Within ωB97M-V/SMD//B3LYP-D4, the aqueous cleavage of the Si-H bond of Si(SiH3)(CH3)(OH)-H (a cluster model of silicon with carbon) by water (associative mechanism, in pure water, 3 extra water molecules treated explicitly) (remark: this method missed its lab check; the change with temperature is unreliable) is found to have a Gibbs energy barrier at 80 °C (largest rise from the reactants or any minimum reached first) of 129.9 kJ/mol, a log10 of the Eyring rate per bond in s⁻¹ (80 °C, in pure water) of -6.3, a Gibbs energy barrier at 160 °C (largest rise from the reactants or any minimum reached first) of 144.3 kJ/mol and a log10 of the Eyring rate per bond in s⁻¹ (160 °C, in pure water) of -4.4.
Within LC-ωPBE-D3(BJ)/SMD//B3LYP-D4, Si–C bond cleavage in the low-k organosilicate cluster model Si(OH)$_{3}$–CH$_{3}$ by F⁻ with NH$_{4}$⁺ in aqueous solution (3 extra explicit H2O, [preassociated etchant] = 1 M, associative mechanism) (remark: this method missed its lab check; the change with temperature is unreliable) is found to have a log10 of the Eyring rate per bond in s⁻¹ (80 °C, 1 mol/L of preassociated etchant) of -14.7.
the gas-phase dissociative electron attachment e⁻ + Si(OH)2(OEt) → Si(OH)(OEt) + OH⁻ was studied in PBE0-D3(BJ)//ωB97X-D3(BJ) (remark: not checked against measurements), where its thermochemical threshold energy at 0 K equals 1.85 eV.
A Zn atom (bonded to 4 O; 2.66 Å from the defect) at interstitial H (charge +1; as a hydroxyl; nearest metals Zn at 2.5 Å, In at 2.5 Å, Zn at 2.7 Å, In at 2.8 Å and Ga at 3.5 Å) in amorphous indium gallium zinc oxide with an atomic ratio of In:Ga:Zn = 3:1:2 was studied in r²SCAN (remark: not checked against measurements; a learned potential made the glass; includes a lasting rearrangement of the glass; without the cell's charged background, about 0.2 eV higher per unit of positive charge; with the core hole its sign may differ), where its initial-state Zn 1s binding-energy shift (relative to its element's mean in the defect-free film) equals -0.20 eV and its initial-state Zn 1s binding-energy shift (relative to the same atom without the defect) equals -0.23 eV.
Within LAK on r²SCAN geometries, a Ga atom (neighbours O at 1.81, 1.82 and 1.90 Å; nearest metal Zn at 2.78 Å; 1.78 Å from the defect) with the most spin in its sphere at an O vacancy (charge +1; the missing O was bonded to 1 In, 2 Ga and 1 Zn; nearest metals Ga at 1.8 Å, In at 1.9 Å, Ga at 2.1 Å, Zn at 2.5 Å and Zn at 3.5 Å) in amorphous indium gallium zinc oxide with an atomic ratio of In:Ga:Zn = 1:2:1 (remark: not checked against measurements; a learned potential made the glass; the isotropic part lacks core polarization; this form is never the stable one in HSE06) is found to have an isotropic ⁶⁹Ga hyperfine coupling of 984 MHz, a principal ⁶⁹Ga hyperfine value (smallest in size) of 914 MHz, a principal ⁶⁹Ga hyperfine value (middle in size) of 921 MHz and a principal ⁶⁹Ga hyperfine value (largest in size) of 1118 MHz.
Within harmonic transition-state theory on rev-vdW-DF2, the splitting of surface-bound Si$_{2}$H$_{6}$ into 2 surface-bound SiH$_{3}$ fragments on rhodium(111) with a pre-existing chlorine coverage of 6.0 atoms per nm² (slab area 1.01 × 10⁻¹⁴ cm² per cell) (remark: this method missed its lab check on clean surfaces' barriers; it may split as it lands; the path may rise further; only an estimate, as no saddle converged; further bonds break past the saddle) is found to have a log10 of the forward rate constant in s⁻¹ (200 °C) of 11.9, a log10 of the forward rate constant in s⁻¹ (300 °C) of 11.9 and a log10 of the forward rate constant in s⁻¹ (400 °C) of 11.9.
Within LAK on r²SCAN geometries, a Ga atom (bonded to 5 O at 1.84 to 2.29 Å) in amorphous InGaZnO$_{4}$ with a low mass density of 5.24 g cm⁻³ (pristine structure from quench run 3) (remark: such values missed their lab check; a learned potential made the glass) is found to have a quadrupole coupling C_Q of ⁷¹Ga of -8.6 MHz.
Within dielectric-dependent range-separated hybrid r²SCAN, S-substitutional Pd in freestanding ML 2H-WS$_{2}$ (remark: such values missed their lab check) is found to have a transition level above valence band (0/-1) of 2.64 eV, a transition level below conduction band (0/-1) of 0.29 eV and a transition level relative to the vacuum level (0/-1) of -3.79 eV.
Within LAK on r²SCAN geometries, a Ga atom (bonded to 4 O; 3.16 Å from the defect) at interstitial H (charge -1; as a hydroxyl; nearest metals Ga at 2.5 Å, In at 2.7 Å, Ga at 3.2 Å, In at 3.2 Å and Ga at 3.5 Å) in amorphous In-Ga-Zn oxide (In:Ga:Zn = 2:2:1) (remark: such values missed their lab check; a learned potential made the glass; it may ionize in a larger cell; metals trap two of the electrons, and in HSE06 such forms are almost never as stable as charge +1; includes a lasting rearrangement of the glass) is found to have a quadrupole coupling C_Q of ⁷¹Ga of 17.6 MHz.
The reaction [C5H7O2]* + Hf(OtBu)4 → OtBu* + [C5H7O2]Hf(OtBu)3* (Hf(OtBu)4 = tetrakis(tert-butoxo)hafnium) at a full inhibitor layer of acetylacetone (enol) (bound by Hacac + OH* → C5H7O2* + H2O; 3.3 per nm²) on amorphous HfO$_{2}$ surface bearing 6.7 OH groups per nm² (in-plane cell area 1.19 nm², pressure of the gas 10 Pa) was studied in transition-state theory on HSE06-D3(BJ)//r²SCAN+rVV10 (remark: not checked against measurements; a higher saddle may lie on the way; an unconfirmed saddle; one patch of a glass that a learned potential made; with estimated vibrations), where its log10 of the reaction probability per collision (250 °C) equals -37.6.
Within ωB97X-D3(BJ), gaseous SiH2(NHtBu)⁺ (singlet, cation of: (tert-butylamido)dihydridosilicon) is found to have a zero-point energy of 4.274 eV.
Within r²SCAN, a Zn atom (bonded to 4 O; 2.74 Å from the defect) at an O vacancy holding one H (charge +1; as H on metal; the missing O was bonded to 1 In and 3 Zn; nearest metals In at 2.0 Å, Zn at 2.1 Å, Zn at 2.2 Å, Zn at 2.7 Å and Zn at 3.2 Å) in amorphous In-Ga-Zn oxide (In:Ga:Zn = 3:1:1) (remark: such values missed their lab check; a learned potential made the glass) is found to have a quadrupole coupling C_Q of ⁶⁷Zn of 26.2 MHz and a field-gradient asymmetry η of 0.07.